Calculated properties

We ran a mean-field microkinetic model on rev-vdW-DF2 (worse than guessing on published processes) on thermal ALD of Ir on Ir(211) from Ir(MeCp)(chd), then H2 (doses: 10 Pa for 2 s then 100 Pa for 10 s, with 5 s purges, chd: 1,3-cyclohexadiene) (remark: this model missed its lab check; every site acts as a step edge in the model; the precursor already loosens a ligand as it lands; the model has no sink for the precursor's carbon, so any that stays limits growth; by-products leave only because the model's crowding weakens their binding; unlimited, CVD-like growth from an endless supply of gas, with solid C favoured; not yet steady; may be a numerical spike) and found that its net Ir growth per cycle at 100 °C is 0.22 atoms/nm².